DFT results

compound & space group & system & theory & calculated bandgap [eV] \\
\hline
Mg2Zn2S3Te & R3m & - & BLYP & 0.38 \\
In2Ga2Al3As7 & R3m & in the In2Ga2Al3P7 lattice & HSE06 & 1.29 \\